Simulation summary

Compound, System, Functional, Remark, Post-adsorption work function φ [eV]
(2×2) phase of fcc-site O on Ir(111) at 1/4 ML coverage, "reacted GeCl4 (split into ClGe (on Ir) and 3 × Cl (on Ir)), coverage = 0.98/nm2", r²SCAN on r²SCAN+rVV10 geometries, other products may be lower, 6.18
clean (0001) surface of ruthenium, "adsorbed product of the step MoCl3* → MoCl2* + Cl* (earlier: MoCl5 dissociates at its bond to Cl, then the fragment gives Cl to the face), coverage = 0.99/nm2", r²SCAN on r²SCAN+rVV10 geometries, the product may have lower forms, 4.78